First-principles data

1. strontium digallide (SrGa2) in P6/mmm, no. 191: PBEsol+D3(BJ) (remark: without LO-TO splitting) ω_max(Γ) 238 cm^-1
2. Ti4Ru in R-3m: DFT-PBEsol (remark: without LO-TO splitting) ω_max(Γ) 265 cm^-1
3. Rh4Zn3Sb in I4/mmm, no. 139: PET-MAD-S 1.6 (machine-learned potential) (remark: without LO-TO splitting) ω_max(Γ) 221 cm^-1
4. CrNi2Sn in Pm-3m, no. 221: MACE-MPA-0 (machine-learned potential) (remark: not the ground state; without LO-TO splitting) ω_max(Γ) 256 cm^-1
5. Ti5MoRu4 in P4/mmm, no. 123: DFT-HSE06 (remark: without LO-TO splitting) ω_max(Γ) 395 cm^-1
6. Nb2Ni in P4/nmm, no. 129: DFT-PBEsol (remark: without LO-TO splitting) ω_max(Γ) 250 cm^-1
7. WTaMoCo5 in Cm, no. 8: PET-OMat-S (machine-learned potential) (remark: without LO-TO splitting) ω_max(Γ) 266 cm^-1
8. WS2, sheet, +1% biaxial strain in its plane: DFT-r2SCAN (remark: without LO-TO splitting) ω_max(Γ) 432 cm^-1
9. Na2SnCl4 in Cmmm, no. 65: PET-OMat-S (machine-learned potential) (remark: without LO-TO splitting) ω_max(Γ) 193 cm^-1
10. Nb5Se2 in I4/mmm, no. 139: HSE06+D3(BJ) (remark: without LO-TO splitting) ω_max(Γ) 265 cm^-1
11. potarite (PdHg) in P4/mmm, no. 123: DFT-PBEsol (remark: without LO-TO splitting) ω_max(Γ) 167 cm^-1
12. Ni2AgPt4 in Imm2, no. 44: PET-OMat-S (machine-learned potential) (remark: without LO-TO splitting) ω_max(Γ) 204 cm^-1
13. Rb2Au6SnPb in R3m, no. 160: PET-OMat-S (machine-learned potential) (remark: without LO-TO splitting) ω_max(Γ) 160 cm^-1
14. Sc4Y3Te in Cmmm, no. 65: PET-OMat-S (machine-learned potential) (remark: without LO-TO splitting) ω_max(Γ) 237 cm^-1
15. ScAl6BP8 in P3m1: SevenNet-l3i5 (machine-learned potential) (remark: without LO-TO splitting) ω_max(Γ) 710 cm^-1
16. C10H10Cl2CdN6O2 in P-1, no. 2: rVV10 (remark: without LO-TO splitting) ω_max(Γ) 3432 cm^-1
17. Pt5Cu in Amm2, no. 38: MEAM (force field) (remark: without LO-TO splitting) ω_max(Γ) 181 cm^-1
18. TiTaSi in I4/mmm, no. 139: PET-OMAD-S (machine-learned potential) (remark: without LO-TO splitting) ω_max(Γ) 377 cm^-1
19. RuCu3Ti5 in I-4m2, no. 119: PET-OMat-S (machine-learned potential) (remark: without LO-TO splitting) ω_max(Γ) 301 cm^-1
20. Hf3Pt5 in Pbam, no. 55: DFT-HSE06 (remark: without LO-TO splitting) ω_max(Γ) 178 cm^-1
21. Fe2CoAlC in P4/mmm, no. 123: DFT (LDA) (remark: doubtful; without LO-TO splitting) ω_max(Γ) 749 cm^-1
22. Co3PtCu4 in P2/m, no. 10: EAM (force field) (remark: without LO-TO splitting) ω_max(Γ) 291 cm^-1
23. Ta3ZnN in Cmcm, no. 63: DFT-PBEsol (remark: without LO-TO splitting) ω_max(Γ) 638 cm^-1
24. Au3VSSe3 in R3m, no. 160: DFT-PBEsol (remark: without LO-TO splitting) ω_max(Γ) 367 cm^-1